| Compound | Space group | System | Method | Remark | Fault energy per unit area [mJ/m²] |
|---|---|---|---|---|---|
| AlSb | F$\bar{4}$3m | coherent twin boundary with (111) as the twin plane, rotation-type twin, free-carrier density 2×10²⁰ h⁺/cm³ | LDA on r2SCAN geometries | not checked against measurements | 9.2 |